Within r2SCAN on HSE06 geometries, a Cu-on-Zn substitution adjacent to a Na-on-Zn substitution in wurtzite ZnO (charge -1, spin 1/2, about Cs symmetry, nucleus: Na with 4 O at 2.18 to 2.22 Å, part of the defect, 3.11 Å from the atom with the most spin) (remark: the isotropic part lacks core polarization) is found to have an isotropic ²³Na hyperfine coupling a of -0.52 MHz and an axial ²³Na hyperfine coupling b (A∥ = a + 2b) of 0.63 MHz.